Relaxed structures from a DFT study of these cases:
- Al on Si's site with added H near the interface of SiO2 on Si(001)
- Al on Si's site near the interface of SiO2 on Si(001)

They can include metastable forms and reference structures, such as a clean host or a free molecule. Learned potentials proposed many of the starting structures, and made any amorphous part.

A periodic cell (AlH7O86Si165), relaxed in HSE06:
259
Lattice="12.1738 0 0 0 12.1738 0 -0.3008 0.1299 29.8115" pbc="T T T"
O 0.972 8.33 0.031
O 5.983 6.081 0.128
Si 9.373 11.261 0.134
O 3.822 1.378 0.247
Si 2.466 8.954 0.42
O 10.436 10.114 0.512
Si 2.271 0.924 0.565
Si 4.493 5.56 0.648
Si 5.3 1.917 0.718
Si 7.468 6.626 0.692
Si 11.731 7.685 0.654
Si 7.131 10.571 0.654
Si 11.913 3.913 0.764
Si 9.567 3.297 0.924
O 9.872 0.329 1.021
Si 2.33 10.983 1.702
Si 3.525 7.344 1.837
Si 6.121 0.078 1.946
Si 10.918 9.438 1.945
Si 1.123 2.437 1.969
Si 12.108 5.876 2.004
Si 7.211 8.594 1.952
Si 4.828 3.74 2.076
Si 8.421 4.979 2.057
Si 9.665 1.403 2.238
Si 0.526 10.417 3.184
Si 4.18 11.561 3.16
Si 2.928 3.147 3.326
Si 1.774 6.645 3.273
Si 5.33 8.014 3.253
Si 9.047 9.093 3.345
Si 6.647 4.29 3.418
Si 10.256 5.562 3.404
Si 7.81 0.691 3.45
Si 11.59 1.782 3.46
Si 3.551 1.225 4.567
Si 5.996 6.183 4.649
Si 1.134 8.55 4.556
Si 4.753 9.807 4.64
Si 10.884 3.68 4.697
Si 2.372 4.921 4.733
Si 8.445 10.96 4.677
Si -0.044 12.111 4.735
Si 7.209 2.49 4.794
Si 9.659 7.348 4.775
Si 1.786 0.614 6.022
Si 5.335 1.845 6.021
Si 0.526 4.307 6.049
Si 4.208 5.533 6.047
Si 11.53 7.974 6.028
Si 2.935 9.158 5.984
Si 6.595 10.375 6.014
Si 10.262 11.553 6.048
Si 9.072 3.074 6.077
Si 7.804 6.738 6.063
Si 5.991 0.035 7.372
Si 9.667 1.225 7.389
Si 1.147 2.458 7.369
Si 4.78 3.68 7.387
Si 8.435 4.903 7.407
Si -0.07 6.135 7.392
Si 3.57 7.355 7.385
Si 7.201 8.565 7.404
Si 10.882 9.758 7.421
Si 2.361 10.971 7.383
Si 7.823 0.648 8.732
Si 11.491 1.846 8.726
Si 2.956 3.088 8.743
Si 10.272 5.519 8.743
Si 1.754 6.722 8.748
Si 4.18 11.592 8.735
Si 6.611 4.271 8.752
Si 5.393 7.941 8.767
Si 9.036 9.15 8.759
Si 0.534 10.397 8.758
Si -0.072 0.057 10.113
Si 3.559 1.254 10.088
Si 7.235 2.464 10.119
Si 10.888 3.672 10.081
Si 2.366 4.902 10.122
Si 5.997 6.088 10.121
Si 9.625 7.31 10.112
Si 1.124 8.547 10.083
Si 4.799 9.789 10.091
Si 8.437 11.004 10.088
Si 5.383 1.858 11.441
Si 0.539 4.252 11.449
Si 11.463 7.921 11.424
Si 2.965 9.16 11.399
Si 10.256 11.637 11.444
Si 1.744 0.671 11.482
Si 9.066 3.111 11.469
Si 4.181 5.508 11.508
Si 7.82 6.678 11.504
Si 6.618 10.403 11.451
Si -0.103 6.077 12.745
Si 10.821 9.762 12.733
Si 2.346 10.961 12.746
Si 5.995 0.056 12.81
Si 9.682 1.303 12.823
Si 4.79 3.645 12.85
Si 3.618 7.415 12.798
Si 7.221 8.562 12.778
Si 1.179 2.484 12.904
Si 8.436 4.868 12.93
Si 0.479 10.356 14.034
Si 7.815 0.768 14.144
Al 1.853 6.445 14.1
Si 5.422 7.983 14.148
Si 9.007 9.218 14.112
Si 4.153 11.529 14.112
Si 11.493 1.895 14.231
Si 10.348 5.516 14.189
Si 3.059 2.976 14.303
Si 6.566 4.22 14.272
H 0.895 7.351 15.298
Si 9.733 7.432 15.439
Si 8.354 11.088 15.407
Si -0.111 12.127 15.439
Si 5.984 6.161 15.477
Si 4.788 9.769 15.527
Si 3.608 1.066 15.599
Si 10.941 3.723 15.644
Si 7.144 2.398 15.746
Si 2.578 4.784 15.717
Si 0.917 8.808 15.74
Si 7.949 6.601 16.632
Si 10.218 11.485 16.741
Si 1.797 0.109 16.799
Si 6.437 10.931 16.762
Si 8.895 3.564 16.879
Si 2.875 9.379 16.851
Si 5.532 1.041 16.996
Si 0.693 4.325 16.974
Si 11.117 8.566 17.006
O 8.31 5.079 17.105
Si 4.384 5.53 17.062
O 10.521 10.017 17.419
O 2.395 10.857 17.358
O 0.38 5.806 17.594
H 9.983 0.293 17.831
H 4.989 4.382 17.801
O 7.844 7.629 17.895
O 3.1 8.397 18.146
O 1.256 0.807 18.163
O 6.887 10.159 18.151
O 0.987 3.385 18.282
O 9.21 3.11 18.422
O 11.284 7.852 18.455
Si 4.178 7.283 18.66
Si 11.694 6.346 18.848
Si 7.04 8.685 18.804
O 10.373 5.449 18.995
O 5.553 8.082 18.975
Si 1.57 2.102 19.062
Si 4.591 1.336 19.208
O 3.185 2.191 19.235
Si 9.668 4.133 19.599
O 4.299 12.021 19.82
O 3.733 6.715 20.137
O 5.619 2.111 20.191
O 0.409 6.328 20.174
O 7.851 8.832 20.188
O 0.784 1.931 20.467
O 10.758 3.381 20.483
O 8.412 4.629 20.456
H 2.125 10.991 20.629
O 6.087 5.733 20.811
O 7.992 1.458 21.097
H 2.419 7.935 21.078
O 8.712 11.144 21.149
Si 3.456 11.389 21.079
O 10.583 0.856 21.157
Si 11.533 2.175 21.191
Si 4.714 6.353 21.398
Si 6.542 2.018 21.515
Si 7.273 4.915 21.538
Si 8.126 9.69 21.529
Si 9.104 0.435 21.673
Si 0.542 6.95 21.654
O 1.715 8.053 21.721
O 4.219 10.109 21.705
O 6.714 3.51 22.11
O 11.332 7.655 22.062
O 3.343 0.352 22.227
O 5.045 7.696 22.216
O 4.013 5.228 22.313
O 6.727 9.791 22.316
O 9.2 9.017 22.505
O 5.852 1.075 22.646
O 0.802 5.691 22.634
Si 5.238 9.251 22.603
O 11.772 2.647 22.717
O 7.774 5.812 22.788
Si 4.332 1.137 23.226
O 3.897 2.684 23.188
O 9.974 4.568 23.211
Si 10.392 8.231 23.223
O 9.03 0.537 23.287
Si 3.882 4.234 23.582
Si 11.008 3.509 23.852
Si 8.96 5.639 23.873
O 9.737 7.031 24.097
Si 1.086 5.315 24.168
O 11.273 9.147 24.231
O 4.998 9.42 24.202
O 2.466 4.515 24.285
O 11.301 0.242 24.484
Si 9.852 0.939 24.608
O 4.242 0.457 24.699
O -0.076 4.326 24.719
O 5.049 4.523 24.67
O 10.11 2.524 24.758
O 1.147 6.67 25.026
O 1.697 11.998 24.98
O 4.808 7.055 25.163
O 8.411 5.108 25.287
Si 5.437 8.509 25.471
O 7.06 8.503 25.632
Si 0.223 12.155 25.626
Si 11.18 9.371 25.84
Si 3.085 12.279 25.776
O 9.069 0.456 25.912
Si 4.952 5.612 25.864
O 9.592 9.415 26.115
O -0.243 10.742 26.303
Si 1.127 7.371 26.476
O 2.265 8.52 26.514
O 0.321 1.305 26.594
O 11.874 8.129 26.632
Si 8.078 9.268 26.64
O 2.912 1.392 26.75
O 6.289 5.73 26.746
O 3.303 11.006 26.74
Si 7.76 5.071 26.757
O 3.69 5.222 26.772
O 7.472 10.758 26.832
O 4.814 8.987 26.89
O 7.469 3.554 27.208
Si 8.292 12.101 27.201
Si 3.318 9.482 27.267
Si 1.563 1.924 27.479
O 1.756 3.544 27.635
O 1.399 6.198 27.578
O 7.289 1.042 27.779
Si 2.489 5 27.816
O 8.729 5.882 27.775
O 8.173 8.475 28.041
Si 7.294 2.519 28.427
O 9.332 11.73 28.38
Si 8.741 7.156 28.807
O 1.283 1.214 28.908
O 3.011 9.389 28.855
H -0.166 4.277 29.165
H 6.044 10.485 29.223
O 5.9 2.598 29.261
O 3.17 5.171 29.277
O 10.265 7.427 29.347
O 8.56 2.818 29.377

A periodic cell (AlH7O86Si165, charge -1, net moment 1 μB), relaxed in HSE06:
259
Lattice="12.1738 0 0 0 12.1738 0 -0.3008 0.1299 29.8115" pbc="T T T"
O 0.97 8.332 0.027
O 5.982 6.083 0.127
Si 9.371 11.263 0.146
O 3.819 1.384 0.244
Si 2.462 8.956 0.43
O 10.433 10.113 0.517
Si 2.269 0.927 0.577
Si 5.296 1.92 0.724
Si 4.494 5.564 0.657
Si 7.466 6.628 0.703
Si 11.73 7.686 0.66
Si 7.129 10.577 0.665
Si 11.911 3.913 0.77
Si 9.564 3.3 0.929
O 9.879 0.334 1.024
Si 2.328 10.986 1.709
Si 3.524 7.348 1.843
Si 6.119 0.085 1.955
Si 1.124 2.44 1.979
Si 12.108 5.877 2.007
Si 7.208 8.598 1.958
Si 10.917 9.438 1.953
Si 4.828 3.744 2.082
Si 8.421 4.981 2.065
Si 9.664 1.408 2.243
Si 0.523 10.421 3.188
Si 4.177 11.565 3.167
Si 2.928 3.149 3.332
Si 1.771 6.648 3.276
Si 5.328 8.017 3.259
Si 6.647 4.296 3.425
Si 10.257 5.565 3.409
Si 9.045 9.097 3.351
Si 7.811 0.696 3.457
Si 11.587 1.789 3.468
Si 3.551 1.229 4.576
Si 1.132 8.554 4.561
Si 4.754 9.81 4.648
Si 10.885 3.686 4.707
Si 2.372 4.924 4.738
Si 5.996 6.188 4.658
Si 8.444 10.965 4.684
Si -0.045 12.115 4.739
Si 7.212 2.496 4.801
Si 9.658 7.351 4.78
Si 1.785 0.618 6.027
Si 5.339 1.85 6.027
Si 11.529 7.979 6.034
Si 2.934 9.161 5.989
Si 6.595 10.376 6.023
Si 9.072 3.081 6.089
Si 0.529 4.311 6.059
Si 4.208 5.536 6.053
Si 7.804 6.74 6.071
Si 10.263 11.559 6.056
Si 6.001 0.042 7.372
Si 9.67 1.231 7.398
Si 1.147 2.459 7.375
Si 4.781 3.684 7.39
Si 8.436 4.909 7.42
Si -0.07 6.14 7.397
Si 3.573 7.359 7.385
Si 7.205 8.567 7.41
Si 10.883 9.762 7.428
Si 2.362 10.975 7.384
Si 7.828 0.651 8.741
Si 11.493 1.852 8.738
Si 2.959 3.082 8.746
Si 1.755 6.73 8.748
Si 4.184 11.606 8.726
Si 6.607 4.277 8.761
Si 10.277 5.523 8.754
Si 5.393 7.942 8.769
Si 9.038 9.154 8.77
Si 0.536 10.403 8.763
Si -0.068 0.06 10.123
Si 3.561 1.253 10.102
Si 7.236 2.467 10.127
Si 10.891 3.679 10.095
Si 2.348 4.897 10.114
Si 5.993 6.097 10.14
Si 9.632 7.314 10.122
Si 1.119 8.549 10.088
Si 4.817 9.806 10.078
Si 8.448 11.01 10.101
Si 11.465 7.935 11.442
Si 2.97 9.206 11.372
Si 1.749 0.666 11.495
Si 5.391 1.85 11.451
Si 9.066 3.107 11.475
Si 0.542 4.25 11.463
Si 4.169 5.452 11.505
Si 7.825 6.675 11.514
Si 6.626 10.409 11.458
Si 10.269 11.635 11.46
Si -0.097 6.081 12.742
Si 3.786 7.451 12.672
Si 6.008 0.056 12.825
Si 9.69 1.304 12.83
Si 7.255 8.572 12.776
Si 10.861 9.778 12.765
Si 2.34 10.963 12.778
Si 1.18 2.481 12.912
Si 4.796 3.624 12.871
Si 8.435 4.86 12.934
H 2.674 7.446 13.716
Si 9.033 9.221 14.122
Si 0.507 10.33 14.107
Si 4.162 11.534 14.122
Si 7.831 0.761 14.161
Si 11.497 1.895 14.243
Si 10.345 5.517 14.188
Si 5.478 8.007 14.172
Si 3.053 2.972 14.313
Si 6.57 4.216 14.283
Al 1.44 6.547 14.527
Si 9.741 7.427 15.446
Si 8.369 11.08 15.427
Si -0.101 12.136 15.446
Si 5.988 6.157 15.486
Si 4.766 9.773 15.547
Si 3.603 1.068 15.616
Si 10.946 3.723 15.645
Si 2.576 4.773 15.728
Si 0.976 8.628 15.668
Si 7.155 2.394 15.758
Si 7.956 6.598 16.637
Si 10.249 11.46 16.747
Si 1.794 0.097 16.817
Si 2.822 9.373 16.848
Si 6.438 10.924 16.762
Si 8.904 3.567 16.883
Si 5.539 1.035 16.999
Si 0.702 4.285 16.993
Si 11.197 8.536 16.96
O 8.317 5.079 17.126
Si 4.375 5.545 17.067
O 10.603 9.99 17.385
O 2.41 10.861 17.385
O 0.393 5.763 17.622
H 4.987 4.403 17.809
H 9.999 0.235 17.865
O 7.837 7.622 17.905
O 1.257 0.782 18.195
O 3.092 8.415 18.167
O 6.886 10.157 18.159
O 0.978 3.355 18.312
O 9.227 3.111 18.427
O 11.318 7.838 18.432
Si 4.166 7.3 18.661
Si 7.036 8.682 18.806
Si 11.705 6.341 18.852
O 10.376 5.458 19.029
O 5.55 8.082 18.993
Si 1.573 2.076 19.085
Si 4.6 1.331 19.209
O 3.187 2.174 19.259
Si 9.676 4.132 19.607
O 4.324 12.018 19.838
O 3.731 6.717 20.142
O 5.623 2.114 20.198
O 0.417 6.334 20.186
O 7.847 8.83 20.194
O 0.789 1.914 20.496
O 10.762 3.374 20.496
O 8.413 4.614 20.468
H 2.134 10.994 20.623
O 6.087 5.728 20.818
O 7.993 1.458 21.111
H 2.417 7.942 21.086
Si 3.464 11.386 21.08
O 10.583 0.851 21.176
Si 11.535 2.169 21.204
O 8.709 11.143 21.161
Si 4.713 6.352 21.396
Si 6.54 2.019 21.522
Si 7.274 4.911 21.543
Si 8.122 9.687 21.533
Si 9.102 0.433 21.684
Si 0.545 6.952 21.663
O 1.726 8.045 21.746
O 4.215 10.101 21.713
O 6.712 3.508 22.124
O 11.336 7.664 22.069
O 3.342 0.344 22.236
O 5.05 7.689 22.224
O 4.011 5.227 22.315
O 6.725 9.79 22.324
O 9.196 9.015 22.512
O 0.788 5.691 22.646
Si 5.237 9.246 22.607
O 5.85 1.075 22.653
O 11.771 2.643 22.733
O 7.776 5.811 22.792
Si 4.329 1.135 23.23
O 3.892 2.682 23.192
O 9.973 4.565 23.223
Si 10.39 8.233 23.228
O 9.025 0.533 23.3
Si 3.879 4.233 23.582
Si 11.007 3.506 23.864
Si 8.958 5.639 23.88
O 9.739 7.03 24.101
Si 1.082 5.313 24.176
O 11.268 9.15 24.238
O 4.995 9.418 24.207
O 2.462 4.513 24.285
O 11.299 0.242 24.493
Si 9.85 0.937 24.619
O 4.24 0.459 24.706
O -0.079 4.324 24.733
O 5.044 4.522 24.674
O 10.106 2.523 24.77
O 1.147 6.668 25.035
O 1.695 11.997 24.987
O 4.805 7.053 25.167
O 8.406 5.112 25.293
Si 5.434 8.507 25.476
O 7.057 8.503 25.637
Si 0.221 12.155 25.635
Si 11.176 9.371 25.848
Si 3.083 12.278 25.783
O 9.07 0.452 25.922
Si 4.947 5.61 25.868
O 9.588 9.414 26.123
O -0.246 10.742 26.311
Si 1.126 7.371 26.485
O 2.263 8.52 26.519
O 0.32 1.306 26.601
O 11.872 8.129 26.637
Si 8.074 9.267 26.649
O 3.303 11.004 26.743
O 2.909 1.391 26.756
Si 7.756 5.072 26.764
O 3.683 5.222 26.772
O 6.283 5.728 26.75
O 7.469 10.758 26.836
O 4.811 8.984 26.895
O 7.464 3.553 27.209
Si 8.288 12.1 27.212
Si 3.316 9.482 27.276
Si 1.562 1.923 27.49
O 1.756 3.544 27.64
O 1.396 6.198 27.585
O 7.285 1.043 27.779
Si 2.487 5 27.825
O 8.723 5.884 27.78
O 8.168 8.473 28.047
Si 7.289 2.521 28.432
O 9.327 11.729 28.388
Si 8.737 7.156 28.819
O 1.28 1.213 28.915
O 3.009 9.389 28.86
H -0.167 4.274 29.17
H 6.05 10.496 29.228
O 5.893 2.598 29.26
O 3.174 5.175 29.28
O 10.265 7.431 29.346
O 8.555 2.821 29.377

A periodic cell (AlH7O86Si165, charge -2), relaxed in HSE06:
259
Lattice="12.1738 0 0 0 12.1738 0 -0.3008 0.1299 29.8115" pbc="T T T"
O 0.968 8.335 0.028
O 5.976 6.084 0.125
Si 9.368 11.268 0.133
O 3.82 1.384 0.24
Si 2.463 8.956 0.422
O 10.436 10.125 0.51
Si 2.269 0.927 0.567
Si 5.298 1.921 0.72
Si 4.488 5.563 0.654
Si 7.461 6.628 0.698
Si 11.727 7.692 0.659
Si 7.128 10.576 0.656
Si 11.909 3.919 0.765
Si 9.563 3.303 0.93
O 9.864 0.343 1.011
Si 2.328 10.986 1.702
Si 3.52 7.348 1.84
Si 6.118 0.084 1.949
Si 10.915 9.447 1.948
Si 1.121 2.441 1.969
Si 12.103 5.882 2.006
Si 7.206 8.598 1.954
Si 4.825 3.743 2.079
Si 8.415 4.983 2.062
Si 9.661 1.408 2.24
Si 0.523 10.423 3.187
Si 4.175 11.566 3.164
Si 2.923 3.151 3.328
Si 1.768 6.65 3.277
Si 5.325 8.019 3.257
Si 9.044 9.1 3.346
Si 6.642 4.295 3.425
Si 10.251 5.568 3.407
Si 7.807 0.697 3.454
Si 11.587 1.786 3.461
Si 3.545 1.23 4.571
Si 1.129 8.556 4.561
Si 4.747 9.812 4.644
Si 10.88 3.685 4.699
Si 2.368 4.926 4.736
Si 5.991 6.188 4.654
Si 8.44 10.965 4.681
Si -0.047 12.117 4.737
Si 7.204 2.494 4.799
Si 9.655 7.355 4.778
Si 1.78 0.62 6.028
Si 5.328 1.85 6.025
Si 11.525 7.979 6.034
Si 2.929 9.164 5.991
Si 6.588 10.38 6.018
Si 9.068 3.082 6.081
Si 0.522 4.314 6.054
Si 4.202 5.54 6.053
Si 7.799 6.747 6.067
Si 10.259 11.558 6.052
Si 5.98 0.039 7.377
Si 9.663 1.232 7.392
Si 1.141 2.465 7.375
Si 4.773 3.686 7.392
Si 8.434 4.913 7.411
Si -0.071 6.141 7.4
Si 3.562 7.361 7.394
Si 7.192 8.571 7.411
Si 10.879 9.765 7.427
Si 2.354 10.977 7.391
Si 7.815 0.655 8.729
Si 11.484 1.856 8.733
Si 4.171 11.594 8.746
Si 2.949 3.096 8.751
Si 6.607 4.285 8.752
Si 10.27 5.528 8.75
Si 1.748 6.731 8.761
Si 5.383 7.949 8.777
Si 9.03 9.156 8.761
Si 0.529 10.4 8.769
Si -0.076 0.066 10.118
Si 3.551 1.26 10.096
Si 7.231 2.476 10.112
Si 10.888 3.683 10.094
Si 2.362 4.907 10.133
Si 5.98 6.093 10.131
Si 9.626 7.321 10.117
Si 1.122 8.556 10.103
Si 4.777 9.789 10.11
Si 8.429 11.013 10.085
Si 5.384 1.873 11.437
Si 11.458 7.924 11.439
Si 2.96 9.143 11.44
Si 6.612 10.408 11.447
Si 10.248 11.639 11.443
Si 1.74 0.668 11.494
Si 9.057 3.116 11.472
Si 0.534 4.273 11.465
Si 4.166 5.523 11.528
Si 7.813 6.686 11.494
Si 10.839 9.783 12.742
Si 5.996 0.071 12.796
Si 9.682 1.306 12.823
Si -0.065 6.101 12.767
Si 7.204 8.562 12.769
Si 2.327 10.962 12.769
Si 1.178 2.493 12.904
Si 4.771 3.646 12.855
Si 8.413 4.874 12.924
Si 3.548 7.373 12.853
Si 7.816 0.767 14.144
Si 10.334 5.537 14.149
Si 5.396 8.006 14.132
Si 9.002 9.22 14.089
Si 0.474 10.353 14.088
Si 4.165 11.551 14.095
Si 11.493 1.901 14.231
Si 3.04 2.99 14.322
Si 6.539 4.245 14.278
Al 1.711 6.704 14.318
Si 9.71 7.428 15.417
Si 8.367 11.083 15.409
Si -0.085 12.151 15.445
Si 5.932 6.189 15.48
Si 4.767 9.796 15.501
Si 3.588 1.058 15.601
Si 10.924 3.745 15.603
Si 0.961 8.62 15.58
Si 7.135 2.411 15.733
Si 2.536 4.842 15.66
H 3.407 7.634 16.206
Si 7.917 6.605 16.602
Si 6.427 10.921 16.723
Si 10.259 11.451 16.717
Si 8.892 3.582 16.849
Si 2.888 9.122 16.768
Si 1.841 12.138 16.813
Si 0.702 4.263 16.925
Si 11.21 8.525 16.887
Si 5.534 1.035 16.968
Si 4.289 5.633 17.049
O 8.306 5.09 17.1
O 10.602 9.973 17.338
O 2.435 10.713 17.262
O 0.402 5.693 17.651
H 9.995 0.21 17.847
H 4.888 4.446 17.765
O 7.813 7.623 17.879
O 6.852 10.148 18.131
O 1.341 0.639 18.223
O 0.959 3.222 18.17
O 3.075 8.515 18.34
O 9.221 3.128 18.398
O 11.341 7.826 18.365
Si 4.124 7.334 18.694
Si 11.704 6.338 18.826
Si 7.011 8.677 18.786
Si 1.581 2.008 19.017
O 10.352 5.489 19.033
O 5.549 8.062 19.047
Si 4.604 1.336 19.177
O 3.187 2.169 19.237
Si 9.668 4.144 19.579
O 4.344 12.026 19.832
O 5.617 2.122 20.186
O 0.401 6.345 20.174
O 3.717 6.712 20.184
O 7.854 8.841 20.164
O 0.782 1.908 20.435
O 10.761 3.382 20.462
O 8.413 4.594 20.47
H 2.148 10.98 20.601
O 6.091 5.723 20.824
O 7.988 1.454 21.098
H 2.398 7.983 21.059
O 8.718 11.142 21.15
Si 3.475 11.379 21.053
O 10.58 0.859 21.154
Si 11.54 2.174 21.153
Si 4.719 6.352 21.401
Si 6.533 2.016 21.503
Si 7.273 4.899 21.537
Si 8.128 9.683 21.504
Si 0.555 6.951 21.645
Si 9.103 0.435 21.661
O 1.722 8.055 21.741
O 4.23 10.103 21.71
O 6.711 3.498 22.127
O 11.344 7.64 22.088
O 3.339 0.331 22.224
O 5.07 7.681 22.246
O 4.04 5.222 22.339
O 6.742 9.785 22.319
O 9.205 9.011 22.487
O 5.849 1.069 22.64
O 0.825 5.687 22.626
Si 5.252 9.244 22.595
O 11.782 2.646 22.689
O 7.777 5.794 22.795
Si 4.328 1.121 23.212
O 3.89 2.67 23.208
O 9.992 4.578 23.213
Si 10.387 8.229 23.22
O 9.032 0.531 23.282
Si 3.897 4.223 23.59
Si 11.026 3.504 23.826
Si 8.966 5.637 23.871
O 9.725 7.038 24.106
Si 1.101 5.308 24.155
O 11.258 9.153 24.235
O 5.009 9.421 24.201
O 2.484 4.518 24.302
O 11.301 0.234 24.484
Si 9.856 0.939 24.595
O 4.244 0.444 24.694
O 10.126 2.522 24.739
O -0.056 4.31 24.705
O 5.058 4.502 24.694
O 1.143 6.662 25.023
O 1.696 11.99 24.98
O 4.812 7.048 25.166
O 8.425 5.103 25.291
Si 5.439 8.506 25.464
O 7.062 8.5 25.639
Si 0.223 12.15 25.625
Si 11.177 9.369 25.842
Si 3.088 12.271 25.768
O 9.075 0.466 25.908
Si 4.959 5.607 25.868
O 9.593 9.415 26.135
O -0.243 10.739 26.307
Si 1.127 7.365 26.469
O 2.265 8.513 26.509
O 0.324 1.301 26.592
O 11.876 8.126 26.63
Si 8.075 9.27 26.646
O 2.914 1.385 26.744
O 6.298 5.734 26.749
O 3.301 11 26.738
Si 7.768 5.075 26.757
O 3.7 5.226 26.786
O 7.474 10.765 26.825
O 4.813 8.982 26.886
O 7.473 3.559 27.211
Si 8.295 12.107 27.195
Si 3.318 9.476 27.264
Si 1.568 1.919 27.476
O 1.764 3.54 27.631
O 1.399 6.194 27.574
O 7.292 1.047 27.773
Si 2.491 4.998 27.819
O 8.732 5.89 27.776
O 8.162 8.48 28.049
Si 7.295 2.523 28.429
O 9.33 11.733 28.376
Si 8.734 7.161 28.815
O 1.285 1.211 28.904
O 3.008 9.383 28.85
H -0.175 4.282 29.164
H 6.046 10.494 29.221
O 5.898 2.598 29.258
O 3.162 5.171 29.283
O 10.26 7.438 29.347
O 8.559 2.821 29.378
